{"compound": "tetragonal BaPbRuGe₂", "space_group": "I4mm", "method": "SevenNet-l3i5 (machine-learned potential)", "bulk modulus B0 [GPa]": 68}
{"compound": "tetragonal Au₄Ga₃Sb", "space_group": "I4/mmm", "method": "PET-OMat-S (machine-learned potential)", "stiffness matrix element C11 [GPa]": 96.70, "stiffness matrix element C12 [GPa]": 44.55, "stiffness matrix element C13 [GPa]": 46.54, "stiffness matrix element C33 [GPa]": 111.8, "stiffness matrix element C44 [GPa]": -2.39}
{"compound": "hexagonal ZnS", "space_group": "P6₃mc", "system": "at 10 GPa", "measured": "ZnS (hexagonal (C6v)) at ambient pressure: electron mass 0.28 m_e (single crystal)", "method": "r2SCAN", "electron band mass [m_0]": 0.21}
{"compound": "tetragonal Rb₂MgBr₂Cl₂", "space_group": "I4/mmm", "method": "HSE06", "cell volume per atom [Å³ per atom]": 31.4}
{"compound": "tetragonal WCr₂PtN", "space_group": "P4/mmm", "method": "HSE06", "net magnetic moment μ [Bohr magnetons per atom]": 0.00}
{"compound": "tetragonal NiCo₆In", "space_group": "P4/mmm", "method": "PBEsol", "polycrystalline shear modulus in the Voigt-Reuss-Hill approximation [GPa]": 72.59, "modulus of elasticity (Hill average) [GPa]": 194.1, "stiffness matrix element C11 [GPa]": 252.9, "stiffness matrix element C12 [GPa]": 171.9, "stiffness matrix element C13 [GPa]": 170.6, "stiffness matrix element C33 [GPa]": 249.7}
{"compound": "Be3Zn4S5Se2", "space_group": "R3m", "method": "r2SCAN", "cell volume per atom [Å³ per atom]": 18.2}
{"compound": "trigonal Li₂MgNi₃H₉", "space_group": "P3̄m1", "method": "HSE06", "density of electronic states g(E) within roughly 0.4 eV on either side of the Fermi level [states/eV per atom]": 0.106}
{"compound": "orthorhombic Co₄SiGe", "space_group": "Pmc2₁", "method": "r2SCAN", "remark": "doubtful", "E_form [eV/atom]": -0.17}
{"compound": "tetragonal Mo₄VCo₅", "space_group": "P4/mmm", "method": "PBEsol", "E_form [eV/atom]": -0.03}
{"compound": "Ba2GaO3Br", "space_group": "P4/nmm", "system": "on the lattice of Ba2InO3Br", "method": "HSE06", "electron band mass [m_0]": 0.34}
{"compound": "monoclinic PdNi₆", "space_group": "C2/m", "method": "r2SCAN", "calculated electronic band gap [eV]": 0.00}